compound; symmetry; functional; net spin moment [Bohr magnetons per atom]
Sr₂CoTaO₆; P6₃/mmc, #194; DFT-r2SCAN; 0.00